Calculated properties

Task: estimate the r²SCAN + T-matrix and Boltzmann transport result for a substitutional Si impurity at the Se site in zinc-blende ZnSe (space group No. 216) (charge state 0, 2 unpaired spins, defect concentration 1e20 cm⁻³) (remark: this method missed its lab check; leaves out scattering by the defect's spin or reorientation; rough, as its electronic state depends on the k-points).
Answer: lattice thermal conductivity suppression (1 − κL/κL,0) at 300 K 50 % and defect-induced thermal resistivity at 300 K 55 m K/kW

Task: estimate the HSE06 (partly with r²SCAN force constants) + T-matrix and Boltzmann transport result for a substitutional La impurity at the C site in 4H-SiC (4H polytype, off-center La on the hexagonal C site, charge state +3, free-carrier scattering neglected, defect concentration 1×10²⁰ cm⁻³, directionally averaged) (remark: the same calculation in r2SCAN missed its lab check on dopants that give free carriers; the defect's scattering is probably a little low; from a small supercell, whose images affect the defect strongly).
Answer: lattice thermal conductivity suppression (1 − κL/κL,0) at 300 K 78 % and defect-induced thermal resistivity at 300 K 7.5 m K/kW